Computed values

rhombohedral InBP₂(11-20) surface (space group R3m), 5.5 Å slab by RPBE → work function 3.93 eV
cubic CdH₂(111) surface (space group Fm-3m), 8.8 Å slab by GGA-PBEsol → work function 4.65 eV
Cu(110) surface, 5.1 Å slab by GGA-PBE → work function 4.24 eV [measured: work function 4.5 eV (single crystal, (110) face, angle-resolved photoemission)]
CuNi, (001) slab, slab thickness ca. 8 Å, Miller indices {311} referred to the underlying cubic lattice by r²SCAN → work function 4.67 eV